Calculated properties

Within LAK on r²SCAN geometries, an O atom (bonded to 1 In, 1 Ga and 1 Zn; 2.55 Å from the defect) at an O vacancy holding one H (charge -1; as H on metal; the missing O was bonded to 1 Ga and 2 Zn; nearest metals Zn at 1.9 Å, Ga at 2.0 Å, Zn at 2.1 Å, Ga at 2.6 Å and Zn at 2.9 Å) in amorphous form of InGaZnO<sub>4</sub> (remark: such values missed their lab check; a learned potential made the glass; metals trap two of the electrons, and in HSE06 such forms are almost never as stable as charge +1; includes a lasting rearrangement of the glass) is found to have a nuclear quadrupole coupling constant C_Q of ¹⁷O of 4.33 MHz.
Within HSE06 on r²SCAN geometries, an O atom (bonded to 1 In and 3 Zn; 3.92 Å from the defect) at interstitial H (charge -1; as H on metal; nearest metals Zn at 1.7 Å, Zn at 1.7 Å, In at 2.6 Å, Zn at 2.8 Å and Zn at 3.0 Å) in non-crystalline In-Zn oxide of metal composition In:Zn = 1:3 (remark: such values missed their lab check; a learned potential made the glass; usually not the lowest form at this charge; includes a lasting rearrangement of the glass) is found to have a nuclear quadrupole coupling constant C_Q of ¹⁷O of 3.13 MHz.
Within DFT-r2SCAN, an O atom (bonded to 2 Ga at 1.82 to 1.85 Å) in non-crystalline In-Ga oxide of metal composition In:Ga = 1:2 (defect-free, melt-quenched sample 2) (remark: such values missed their lab check; a learned potential made the glass) is found to have a nuclear quadrupole coupling constant C_Q of ¹⁷O of 5.14 MHz and a quadrupolar asymmetry parameter η<sub>Q</sub> of 0.71.
An O atom (bonded to 3 Ga; 2.49 Å from the defect) at interstitial H (charge -1; as a hydroxyl; nearest metals Ga at 2.5 Å, Ga at 2.6 Å, Ga at 2.9 Å, Ga at 3.0 Å and Zn at 3.2 Å) in amorphous indium gallium zinc oxide with an atomic ratio of In:Ga:Zn = 1:2:1 was studied in DFT-r2SCAN (remark: such values missed their lab check; a learned potential made the glass; metals trap two of the electrons, and in HSE06 such forms are almost never as stable as charge +1), where its nuclear quadrupole coupling constant C_Q of ¹⁷O equals 5.25 MHz and its quadrupolar asymmetry parameter η<sub>Q</sub> equals 0.35.
An O atom (bonded to 2 Ga and 1 Zn; 3.62 Å from the defect) at interstitial H (charge -1; as H on metal; nearest metals In at 1.7 Å, Ga at 2.5 Å, Ga at 2.6 Å, Ga at 3.3 Å and Ga at 3.3 Å) in amorphous indium gallium zinc oxide with an atomic ratio of In:Ga:Zn = 2:2:1 was studied in HSE06 on r²SCAN geometries (remark: such values missed their lab check; a learned potential made the glass; the structure isn't a minimum in HSE06; usually not the lowest form at this charge), where its nuclear quadrupole coupling constant C_Q of ¹⁷O equals 5.67 MHz.
An O atom (bonded to 3 In and 1 Zn at 1.95 to 2.23 Å) in amorphous In-Ga-Zn oxide (In:Ga:Zn = 3:1:2) (defect-free, quenched sample 5) was studied in r²SCAN with semicore states (remark: such values missed their lab check; a learned potential made the glass), where its nuclear quadrupole coupling constant C_Q of ¹⁷O equals -0.73 MHz.
Within HSE06 on r²SCAN geometries, an O atom (bonded to 2 Ga and 1 Zn; 2.90 Å from the defect) at an O vacancy holding one H (charge -1; as H on metal; the missing O was bonded to 3 Ga; nearest metals Ga at 1.8 Å, Ga at 2.4 Å, Ga at 2.5 Å, Ga at 2.6 Å and Zn at 3.0 Å) in amorphous Ga-Zn oxide (Ga:Zn = 2:1) (remark: such values missed their lab check; a learned potential made the glass; metals trap two of the electrons, and in HSE06 such forms are almost never as stable as charge +1) is found to have a nuclear quadrupole coupling constant C_Q of ¹⁷O of -5.33 MHz.
An O atom (bonded to 1 In, 1 Ga and 2 Zn; 3.75 Å from the defect) at interstitial H (charge -1; as a hydroxyl; nearest metals Ga at 2.4 Å, Ga at 2.6 Å, Zn at 2.6 Å, In at 2.7 Å and In at 2.8 Å) in amorphous In-Ga-Zn oxide (In:Ga:Zn = 5:1:3) was studied in HSE06 on r²SCAN geometries (remark: such values missed their lab check; a learned potential made the glass; it may ionize in a larger cell; metals trap two of the electrons, and in HSE06 such forms are almost never as stable as charge +1; includes a lasting rearrangement of the glass), where its nuclear quadrupole coupling constant C_Q of ¹⁷O equals -2.59 MHz.
Within r²SCAN with semicore states, an O atom (bonded to 2 In, 1 Ga and 1 Zn at 1.87 to 2.24 Å) in amorphous indium gallium zinc oxide with an atomic ratio of In:Ga:Zn = 2:1:1 (defect-free, melt-quenched sample 7) (remark: such values missed their lab check; a learned potential made the glass) is found to have a nuclear quadrupole coupling constant C_Q of ¹⁷O of -2.69 MHz.
An O atom (bonded to 2 In and 2 Zn; 2.96 Å from the defect) at interstitial H (charge +1; as a hydroxyl; nearest metals Zn at 2.4 Å, In at 2.8 Å, Zn at 2.8 Å, Zn at 2.8 Å and In at 2.9 Å) in amorphous In-Zn oxide (In:Zn = 1:5) was studied in LAK on r²SCAN geometries (remark: such values missed their lab check; a learned potential made the glass; includes a lasting rearrangement of the glass), where its nuclear quadrupole coupling constant C_Q of ¹⁷O equals 1.17 MHz.
An O atom (bonded to 2 In and 2 Zn at 2.09 to 2.14 Å) in amorphous In-Ga-Zn oxide (In:Ga:Zn = 4:2:3) (defect-free, quenched sample 2) was studied in DFT-r2SCAN (remark: such values missed their lab check; a learned potential made the glass), where its nuclear quadrupole coupling constant C_Q of ¹⁷O equals 2.37 MHz and its quadrupolar asymmetry parameter η<sub>Q</sub> equals 0.07.
Within HSE06 on r²SCAN geometries, an O atom (bonded to 1 In and 3 Zn; 3.00 Å from the defect) at an O vacancy holding one H (charge -1; as H on metal; the missing O was bonded to 1 In, 1 Ga and 2 Zn; nearest metals Zn at 1.6 Å, In at 1.6 Å, Zn at 2.1 Å, Zn at 2.4 Å and Ga at 2.9 Å) in amorphous indium gallium zinc oxide with an atomic ratio of In:Ga:Zn = 1:1:4 (remark: such values missed their lab check; a learned potential made the glass; it may ionize in a larger cell; metals trap two of the electrons, and in HSE06 such forms are almost never as stable as charge +1) is found to have a nuclear quadrupole coupling constant C_Q of ¹⁷O of -1.07 MHz.
An O atom (bonded to 3 In and 1 Zn; 3.27 Å from the defect) at interstitial H (charge -1; as a hydroxyl; nearest metals Zn at 2.3 Å, Ga at 2.4 Å, In at 2.6 Å, In at 2.6 Å and In at 2.9 Å) in amorphous indium gallium zinc oxide with an atomic ratio of In:Ga:Zn = 10:1:1 was studied in HSE06 on r²SCAN geometries (remark: such values missed their lab check; a learned potential made the glass; it may ionize in a larger cell; metals trap two of the electrons, and in HSE06 such forms are almost never as stable as charge +1; includes a lasting rearrangement of the glass), where its nuclear quadrupole coupling constant C_Q of ¹⁷O equals 1.77 MHz.
Within LAK on r²SCAN geometries, an O atom (bonded to 1 In and 2 Zn; to 1 In and 3 Zn without the defect; 2.35 Å from the defect) at interstitial H (charge -1; as a hydroxyl; nearest metals In at 2.6 Å, In at 2.7 Å, In at 2.7 Å, Zn at 2.9 Å and Zn at 3.1 Å) in non-crystalline In-Zn oxide of metal composition In:Zn = 1:1 (remark: such values missed their lab check; a learned potential made the glass; metals trap two of the electrons, and in HSE06 such forms are almost never as stable as charge +1; includes a lasting rearrangement of the glass) is found to have a nuclear quadrupole coupling constant C_Q of ¹⁷O of -3.96 MHz.
Within HSE06 on r²SCAN geometries, an O atom (neighbours Zn at 1.95 Å (which has 4 O), Zn at 1.95 Å (4 O), Ga at 2.08 Å (4 O), Zn at 2.11 Å (5 O); 3.87 Å from the defect) at an O vacancy holding one H (charge -1; as H on metal; the missing O was bonded to 1 Ga and 3 Zn; nearest metals Zn at 1.4 Å, Zn at 1.9 Å, Zn at 2.0 Å, Ga at 2.3 Å and Zn at 3.3 Å) in non-crystalline Ga-Zn oxide of metal composition Ga:Zn = 1:5 (remark: such values missed their lab check; a learned potential made the glass; it may ionize in a larger cell; metals trap two of the electrons, and in HSE06 such forms are almost never as stable as charge +1) is found to have a nuclear quadrupole coupling constant C_Q of ¹⁷O of 3.87 MHz and a quadrupolar asymmetry parameter η<sub>Q</sub> of 0.38.
An O atom (bonded to 1 Ga and 2 Zn; 2.71 Å from the defect) at an O vacancy holding two H (charge 0; as two H on metals; the missing O was bonded to 1 In and 3 Zn; nearest metals Zn at 1.9 Å, Zn at 2.1 Å, In at 2.1 Å, Zn at 2.8 Å and Zn at 3.3 Å) in amorphous indium gallium zinc oxide with an atomic ratio of In:Ga:Zn = 3:1:1 was studied in LAK on r²SCAN geometries (remark: such values missed their lab check; a learned potential made the glass; the sign means little, as η is near 1), where its nuclear quadrupole coupling constant C_Q of ¹⁷O equals 4.02 MHz.
An O atom (bonded to 2 Ga and 1 Zn; 2.78 Å from the defect) at interstitial H (charge -1; as a hydroxyl; nearest metals Zn at 2.3 Å, Ga at 2.5 Å, Ga at 2.5 Å, Zn at 2.6 Å and Zn at 2.8 Å) in amorphous indium gallium zinc oxide with an atomic ratio of In:Ga:Zn = 2:1:2 was studied in DFT-r2SCAN (remark: such values missed their lab check; a learned potential made the glass; metals trap two of the electrons, and in HSE06 such forms are almost never as stable as charge +1), where its nuclear quadrupole coupling constant C_Q of ¹⁷O equals 5.25 MHz and its quadrupolar asymmetry parameter η<sub>Q</sub> equals 0.40.
An O atom (bonded to 3 In and 1 Zn; 3.18 Å from the defect) at an O vacancy holding one H (charge +1; as H on metal; the missing O was bonded to 4 In; nearest metals In at 2.0 Å, In at 2.3 Å, In at 2.6 Å, In at 2.6 Å and In at 3.5 Å) in amorphous indium gallium zinc oxide with an atomic ratio of In:Ga:Zn = 4:1:1 was studied in LAK on r²SCAN geometries (remark: such values missed their lab check; a learned potential made the glass), where its nuclear quadrupole coupling constant C_Q of ¹⁷O equals 1.52 MHz.
An O atom (bonded to 3 Ga; 2.89 Å from the defect) at an O vacancy holding one H (charge -1; as H on metal; the missing O was bonded to 3 Ga; nearest metals Ga at 1.5 Å, Ga at 1.7 Å, Ga at 1.9 Å, Ga at 3.3 Å and Ga at 3.5 Å) in non-crystalline Ga-Zn oxide of metal composition Ga:Zn = 5:1 was studied in HSE06 on r²SCAN geometries (remark: such values missed their lab check; a learned potential made the glass; metals trap two of the electrons, and in HSE06 such forms are almost never as stable as charge +1), where its nuclear quadrupole coupling constant C_Q of ¹⁷O equals 5.01 MHz.
An O atom (bonded to 1 Ga and 2 Zn at 1.80 to 1.96 Å) in amorphous indium gallium zinc oxide with an atomic ratio of In:Ga:Zn = 1:3:6 (defect-free, melt-quenched sample 3) was studied in LAK on r²SCAN geometries (remark: such values missed their lab check; a learned potential made the glass), where its nuclear quadrupole coupling constant C_Q of ¹⁷O equals 3.80 MHz.
An O atom (bonded to 3 In and 1 Ga; 2.69 Å from the defect) at interstitial H (charge -1; as H on metal; nearest metals In at 1.8 Å, In at 2.2 Å, In at 2.5 Å, In at 3.0 Å and In at 3.2 Å) in non-crystalline In-Ga oxide of metal composition In:Ga = 2:1 was studied in HSE06 on r²SCAN geometries (remark: such values missed their lab check; a learned potential made the glass; usually not the lowest form at this charge; includes a lasting rearrangement of the glass), where its nuclear quadrupole coupling constant C_Q of ¹⁷O equals -2.51 MHz.
An O atom (bonded to 3 In and 1 Ga; 2.94 Å from the defect) at an O vacancy holding two H (charge 0; as two H on metals; the missing O was bonded to 1 In and 2 Ga; nearest metals Ga at 1.8 Å, In at 2.2 Å, Ga at 2.5 Å, Ga at 2.9 Å and Ga at 3.5 Å) in amorphous In-Ga oxide (In:Ga = 3:1) was studied in LAK on r²SCAN geometries (remark: such values missed their lab check; a learned potential made the glass), where its nuclear quadrupole coupling constant C_Q of ¹⁷O equals 2.56 MHz.
An O atom (bonded to 3 In; 3.54 Å from the defect) at an O vacancy (charge 0; the missing O was bonded to 4 In; nearest metals In at 1.6 Å, In at 1.8 Å, In at 2.2 Å, In at 2.5 Å and In at 3.6 Å) in amorphous form of In<sub>2</sub>O<sub>3</sub> was studied in DFT-r2SCAN (remark: such values missed their lab check; a learned potential made the glass), where its nuclear quadrupole coupling constant C_Q of ¹⁷O equals 4.41 MHz and its quadrupolar asymmetry parameter η<sub>Q</sub> equals 0.49.
An O atom (bonded to 1 In, 1 Ga and 1 Zn; 3.17 Å from the defect) at an O vacancy holding two H (charge +2; as one H on metal and a hydroxyl; the missing O was bonded to 2 In and 1 Zn; nearest metals In at 1.9 Å, Zn at 2.3 Å, In at 2.6 Å, Ga at 2.9 Å and Ga at 3.3 Å) in amorphous indium gallium zinc oxide with an atomic ratio of In:Ga:Zn = 3:2:1 was studied in LAK on r²SCAN geometries (remark: such values missed their lab check; a learned potential made the glass), where its nuclear quadrupole coupling constant C_Q of ¹⁷O equals -4.92 MHz.